Simulation summary

a stack of MoSe2, WSe2 and WSe2 (bottom to top) in AbA CaC AcA stacking, sites lettered from the bottom, anions in capitals, strained to a common lattice by rev-vdW-DF2 (remark: not checked against measurements; sensitive to the choice of valence shells) → interlayer E$_{bind}$ (per interface) 22.76 meV Å⁻²
monolayer AlS in the GaSe structure on polar monolayer α-In$_2$Se$_3$, 2×2 on √3×√3 cells, rotated by 30°, the polar layer strained to fit, the polar layer's dipole away from GaSe-type AlS, which lies on its sixfold side by optB86b-vdW (remark: not checked against measurements; sensitive to the choice of valence shells) → interlayer E$_{bind}$ 16.25 meV Å⁻², interlayer separation measured between the facing planes of atoms 3.360 angstrom
vertical heterostructure of one BN monolayer on one polar α-In$_2$Se$_3$-type In$_2$Te$_3$ monolayer, √3×√3 on 1×1 cells, rotated by 30°, the polar layer strained to fit, the polar layer's dipole away from BN, which lies on its sixfold side by rev-vdW-DF2 (remark: not checked against measurements; sensitive to the choice of valence shells) → interlayer E$_{bind}$ 14.18 meV Å⁻², interlayer separation measured between the facing planes of atoms 3.560 angstrom
bilayer of SnSSe (S-Sn-Se from the bottom) on SnSSe (Se-Sn-S from the bottom) sliding from AcB CaB to AcB AbC stacking, sites lettered from the bottom, anions in capitals by rev-vdW-DF2 (remark: not checked against measurements; sensitive to the choice of valence shells) → interlayer E$_{bind}$ 17.35 meV Å⁻², sliding barrier ΔE 22.86 meV per unit cell, energy barrier per unit area for interlayer sliding 1.869 meV Å⁻², interlayer shear strength 437 MPa
stack of α-In2Se3-type In2S3 (fourfold side down), α-In2Se3-type In2S3 (fourfold side up) and α-In2Se3-type In2S3 (fourfold side up) (bottom to top) in AbBcA BaCcB CbAaC stacking, sites lettered from the bottom, anions in capitals by optB86b-vdW (remark: not checked against measurements; rough, as the gap is nearly or fully closed; this method probably binds layers somewhat too strongly) → interlayer E$_{bind}$ (per interface) 19.70 meV Å⁻²
stack of α-In2Se3 (fourfold side down), α-In2Se3 (fourfold side up) and α-In2Se3 (fourfold side down) (bottom to top) in AbBcA BaCcB CaAbC stacking, sites lettered from the bottom, anions in capitals by rev-vdW-DF2 (remark: not checked against measurements; sensitive to the choice of valence shells) → interlayer E$_{bind}$ (per interface) 16.49 meV Å⁻²
a 6-layer stack of WSe2 in AbA CaC AbA CaC AbA BcB stacking, sites lettered from the bottom, anions in capitals by r2SCAN+rVV10 (remark: not checked against measurements) → interlayer E$_{bind}$ (per interface) 21.92 meV Å⁻²
HfSSe-on-HfSe$_2$ bilayer, with the HfSSe layer ordered Se-Hf-S upward, going from AbC AbC to AbC BcA stacking by sliding, sites lettered from the bottom, anions in capitals, strained to a common lattice by r2SCAN+rVV10 (remark: not checked against measurements) → interlayer binding energy in AbC AbC stacking 17.66 meV Å⁻², interlayer sliding barrier out of the AbC AbC stacking 27.26 meV per unit cell, sliding barrier per unit area out of AbC AbC stacking 2.279 meV Å⁻², sliding activation energy out of AbC BcA stacking 4.72 meV per unit cell, peak interlayer shear stress out of AbC AbC stacking 445 MPa
vertical heterostructure of one GaSe monolayer on one polar α-In$_2$Se$_3$-type Al$_2$Se$_3$ monolayer, 1×1 on 1×1 cells, the polar layer strained to fit, the polar layer's dipole away from GaSe, which lies on its sixfold side by r2SCAN+rVV10 (remark: not checked against measurements) → interlayer E$_{bind}$ 15.20 meV Å⁻², interlayer separation measured between the facing planes of atoms 3.290 angstrom, V(top vacuum) − V(bottom vacuum) -1.956 V, transferred electron density Δn from the polar layer to GaSe 0.53 ×10¹² cm⁻²
a bilayer of HfSSe (S-Hf-Se from the bottom) on GaSe sliding from AbbA BaC to AbbA CbA stacking, sites lettered from the bottom, anions in capitals, strained to a common lattice by optB86b-vdW (remark: not checked against measurements; sensitive to the choice of valence shells) → interlayer binding energy (in AbbA CbA stacking) 20.18 meV/Å², energy barrier for interlayer sliding away from AbbA CbA stacking 20.79 meV per unit cell, sliding barrier per area (out of AbbA CbA stacking) 1.734 meV/Å², sliding energy barrier from AbbA BaC stacking 7.76 meV per unit cell, peak interlayer shear stress (out of AbbA CbA stacking) 361 MPa
ZrSSe (Se-Zr-S from the bottom) on SnS$_2$ bilayer as its top layer slides from the AbC AcB into the AbC BaC stacking, sites lettered from the bottom, anions in capitals, strained to a common lattice by r2SCAN+rVV10 (remark: not checked against measurements) → interlayer binding energy in AbC BaC stacking 16.49 meV Å⁻², E$_b$ for sliding out of AbC BaC stacking 19.56 meV per unit cell, interlayer sliding barrier per area (AbC BaC start) 1.657 meV Å⁻², E$_b$ for sliding out of AbC AcB stacking 10.01 meV per unit cell, max. interlayer shear stress τ$_{max}$ leaving AbC BaC stacking order 366 MPa
5-layer stack of MoS$_2$ in AbA BcB AbA BcB CaC stacking, sites lettered from the bottom, anions in capitals by rev-vdW-DF2 (remark: not checked against measurements; this method probably binds layers somewhat too strongly) → interlayer E$_{bind}$ (per interface) 22.66 meV Å⁻²
PtSSe-on-HfS$_2$ bilayer, with the PtSSe layer ordered Se-Pt-S upward, going from AbC AbC to AbC BcA stacking by sliding, sites lettered from the bottom, anions in capitals, strained to a common lattice by DFT (LDA) (remark: not checked against measurements; the LDA lacks long-range dispersion) → interlayer binding energy in AbC AbC stacking 13.16 meV Å⁻²
bilayer of PtSSe (S-Pt-Se from the bottom) on GaS sliding from AbbA BaC to AbbA CbA stacking, sites lettered from the bottom, anions in capitals, strained to a common lattice by DFT (LDA) (remark: not checked against measurements; the LDA lacks long-range dispersion) → interlayer binding energy (in AbbA CbA stacking) 11.76 meV/Å²
an antiparallel bilayer of CdI2-type CaCl2 sliding from AbC AcB to AbC BaC stacking, sites lettered from the bottom, anions in capitals by rev-vdW-DF2 (remark: not checked against measurements; this method probably binds layers somewhat too strongly) → interlayer E$_{bind}$ 9.95 meV Å⁻², sliding barrier ΔE 15.52 meV per unit cell, energy barrier per unit area for interlayer sliding 1.079 meV Å⁻²
bilayer GaS (parallel, AbbA BccB → AbbA CaaC sliding), at +2% biaxial strain, sites lettered from the bottom, anions in capitals by rev-vdW-DF2 (remark: not checked against measurements; this method probably binds layers somewhat too strongly) → interlayer E$_{bind}$ 15.61 meV Å⁻², sliding barrier ΔE 15.06 meV per unit cell, energy barrier per unit area for interlayer sliding 1.289 meV Å⁻²
vertical stack of monolayer SnSe$_2$ (top) and polar monolayer CuBiP$_2$Se$_6$ (bottom), √3×√3 on 1×1 cells, rotated by 30°, the polar layer strained to fit, the polar layer's dipole away from SnSe2, which lies on its side without the Cu by optB86b-vdW (remark: not checked against measurements; sensitive to the choice of valence shells) → interlayer E$_{bind}$ 20.76 meV Å⁻², interlayer separation measured between the facing planes of atoms 3.030 angstrom
a 3-layer stack of H-MoTe2 in AbA BcB CbC stacking, sites lettered from the bottom, anions in capitals by optB86b-vdW (remark: not checked against measurements; sensitive to the choice of valence shells) → interlayer E$_{bind}$ (per interface) 25.47 meV Å⁻²
bilayer of GaSe-type GaInS2 (S-Ga-In-S from the bottom) on SnS2 sliding from AbC AccA to AbC BaaB stacking, sites lettered from the bottom, anions in capitals, strained to a common lattice by rev-vdW-DF2 (remark: not checked against measurements; this method probably binds layers somewhat too strongly) → interlayer binding energy (in AbC AccA stacking) 16.19 meV/Å², ΔE$_s$ per unit cell, starting from AbC AccA stacking 17.55 meV per unit cell, sliding barrier per area out of AbC AccA stacking 1.477 meV Å⁻², sliding barrier per unit cell out of AbC BaaB stacking 15.14 meV per unit cell
vertical stack of monolayer ZrSe$_2$ (top) and polar monolayer CuBiP$_2$Se$_6$ (bottom), √3×√3 on 1×1 cells, rotated by 30°, the polar layer strained to fit, the polar layer's dipole towards ZrSe2, which lies on its side with the Cu by r2SCAN+rVV10 (remark: not checked against measurements) → interlayer E$_{bind}$ 17.33 meV Å⁻², interlayer separation measured between the facing planes of atoms 3.160 angstrom, V(top vacuum) − V(bottom vacuum) 0.178 V, transferred electron density Δn from the polar layer to ZrSe$_2$ 2.66 ×10¹² cm⁻²
bilayer of boron phosphide on WSSe (Se-W-S from the bottom) sliding from AbA Bc to AbA Ca stacking, sites lettered from the bottom, anions in capitals, strained to a common lattice by DFT (LDA) (remark: not checked against measurements; the LDA lacks long-range dispersion) → interlayer binding energy (in AbA Bc stacking) 13.16 meV/Å²
bilayer α-In$_2$Se$_3$-type Ga$_2$S$_3$ with both fourfold sides at the interface, sliding from AcBbA BcCaB to AcBbA CaAbC stacking, sites lettered from the bottom, anions in capitals by optB86b-vdW (remark: not checked against measurements; this method probably binds layers somewhat too strongly) → interlayer E$_{bind}$ 19.33 meV Å⁻²
4 ML MoSe$_2$ film with layer sequence (AbA)(BcB)(CaC)(AcA), sites lettered from the bottom, anions in capitals by optB86b-vdW (remark: not checked against measurements; sensitive to the choice of valence shells) → interlayer E$_{bind}$ (per interface) 25.10 meV Å⁻²
AbA–BaB–CbC–BaB–AbA-stacked 5-layer WS$_2$, sites lettered from the bottom, anions in capitals by rev-vdW-DF2 (remark: not checked against measurements; this method probably binds layers somewhat too strongly) → interlayer E$_{bind}$ (per interface) 22.71 meV Å⁻²
antiparallel bilayer of GaSe-type AlS sliding from AbbA BaaB to AbbA CbbC stacking, sites lettered from the bottom, anions in capitals by DFT (LDA) (remark: not checked against measurements; the LDA lacks long-range dispersion) → interlayer binding energy (in AbbA BaaB stacking) 8.09 meV/Å²
a bilayer of PtSSe (S-Pt-Se from the bottom) on PtSe2 sliding from AbC AbC to AbC BcA stacking, sites lettered from the bottom, anions in capitals, strained to a common lattice by r2SCAN+rVV10 (remark: not checked against measurements) → interlayer binding energy in AbC AbC stacking 21.43 meV Å⁻², interlayer sliding barrier out of the AbC AbC stacking 42.53 meV per unit cell, sliding barrier per unit area out of AbC AbC stacking 3.694 meV Å⁻², sliding activation energy out of AbC BcA stacking 11.47 meV per unit cell, peak interlayer shear stress out of AbC AbC stacking 869 MPa
MoSi$_2$N$_4$ homobilayer, layers parallel, sliding from AbBcBbA BcCaCcB into AbBcBbA CaAbAaC stacking, at -4% biaxial strain, sites lettered from the bottom, anions in capitals by DFT (LDA) (remark: not checked against measurements; the LDA lacks long-range dispersion) → interlayer E$_{bind}$ 8.19 meV Å⁻²
a bilayer of MoSSe (S-Mo-Se from the bottom) on MoSSe (Se-Mo-S from the bottom) sliding from AbA BcB to AbA CaC stacking, at +4% biaxial strain, sites lettered from the bottom, anions in capitals by optB86b-vdW (remark: not checked against measurements; sensitive to the choice of valence shells) → interlayer E$_{bind}$ 24.82 meV Å⁻², sliding barrier ΔE 19.11 meV per unit cell, energy barrier per unit area for interlayer sliding 1.961 meV Å⁻², interlayer shear strength 513 MPa
HfSSe-on-SnS$_2$ bilayer, with the HfSSe layer ordered S-Hf-Se upward, going from AbC AbC to AbC BcA stacking by sliding, sites lettered from the bottom, anions in capitals, strained to a common lattice by DFT (LDA) (remark: not checked against measurements; the LDA lacks long-range dispersion) → interlayer binding energy in AbC AbC stacking 11.47 meV Å⁻²
vertical heterostructure of one PtS$_2$ monolayer on one polar α-In$_2$Se$_3$-type Al$_2$Te$_3$ monolayer, 2×2 on √3×√3 cells, rotated by 30°, the polar layer strained to fit, the polar layer's dipole towards PtS2, which lies on its fourfold side by optB86b-vdW (remark: not checked against measurements; rough, as the gap is nearly or fully closed; sensitive to the choice of valence shells) → interlayer E$_{bind}$ 17.15 meV Å⁻², interlayer separation measured between the facing planes of atoms 3.470 angstrom
antiparallel BL CaI$_2$ in the AbC AcB → AbC BaC sliding transition, sites lettered from the bottom, anions in capitals by optB86b-vdW (remark: not checked against measurements; sensitive to the choice of valence shells) → interlayer E$_{bind}$ 13.72 meV Å⁻², sliding barrier ΔE 17.17 meV per unit cell, energy barrier per unit area for interlayer sliding 1.003 meV Å⁻², interlayer shear strength 199 MPa
parallel-stacked bilayer BN sliding from the Ab Bc to the Ab Ca configuration, at -2% biaxial strain, sites lettered from the bottom, anions in capitals by optB86b-vdW (remark: not checked against measurements; this method probably binds layers somewhat too strongly) → interlayer E$_{bind}$ 24.61 meV Å⁻², sliding barrier ΔE 4.03 meV per unit cell, energy barrier per unit area for interlayer sliding 0.769 meV Å⁻²